Simulation summary

- InPd₂Sr₂ (#15): PBEsol D(E) averaged from about 0.2 eV below to about 0.2 eV above EF 0.420 states/eV per atom